Computed values

With LAK on r2SCAN geometries, we obtain for an O atom (bonded to 1 In, 1 Ga and 1 Zn; 3.18 Å from the defect) at an O vacancy (charge 0; the missing O was bonded to 3 In and 1 Zn; nearest metals In at 1.3 Å, In at 2.1 Å, Zn at 2.2 Å, In at 2.9 Å and Ga at 3.0 Å) in amorphous-phase InGaZnO4 (remark: such values missed their lab check; a learned potential made the glass) a ¹⁷O C_Q of 4.43 MHz.